First-principles data

Compound, Symmetry, Theory, Result
Rb2VCl4F, P4/mmm, r²SCAN+U+rVV10, nearest-neighbour V–F distance 1.99 Å; nearest-neighbour V–Cl distance 2.39 Å; nearest-neighbour Rb–Cl distance 3.30 Å
CaScCo4, "F-43m, no. 216", r²SCAN, Co–Co nearest-neighbor distance 2.47 Å; nearest-neighbour Ca–Co distance 2.92 Å; nearest-neighbour Sc–Co distance 2.92 Å
Pd3Pt2Au2, P-1, r²SCAN, Pt–Pt nearest-neighbor distance 2.76 Å; nearest-neighbour Pd–Au distance 2.78 Å; Pd–Pd nearest-neighbor distance 2.78 Å
BaInSb, "Cm, no. 8", r²SCAN+rVV10, nearest-neighbour In–Sb distance 2.96 Å; nearest-neighbour Ba–In distance 3.45 Å; nearest-neighbour Ba–Sb distance 3.50 Å
Cs2LiPuBr6, "P-3m1, no. 164", r²SCAN+U, nearest-neighbour Li–Br distance 2.78 Å; nearest-neighbour Pu–Br distance 2.86 Å; nearest-neighbour Cs–Br distance 3.91 Å
YCu6Al5, Fddd, r²SCAN, nearest-neighbour Cu–Al distance 2.48 Å; Cu–Cu nearest-neighbor distance 2.49 Å; nearest-neighbour Y–Cu distance 3.11 Å
PtB, "R-3m, no. 166", r²SCAN, B–B nearest-neighbor distance 2.03 Å; nearest-neighbour Pt–B distance 2.12 Å
Mg5Sb, "Cmmm, no. 65", r²SCAN, Mg–Mg nearest-neighbor distance 3.11 Å; nearest-neighbour Mg–Sb distance 3.11 Å